First-principles data

low-density non-crystalline InGaZnO4 (mass density 5.53 g/cm³), O atom (neighbours Ga at 1.96 Å (which has 4 O), In at 2.21 Å (5 O), In at 2.21 Å (5 O), In at 2.23 Å (6 O)), quenched sample no. 8, free of defects by r2SCAN (remark: not checked against measurements; a learned potential made the glass) => initial-state chemical shift of the O 1s binding energy from its mean in the defect-free film 0.62 eV